Crystal	Space group	System	Theory	Computed largest gap near EF [eV]	Computed electronic gap between occupied and empty levels [eV]
InAl5N4As2	R3	B substituting for Al (site 2 of 3), 1 in 10	LDA	0.327	0.327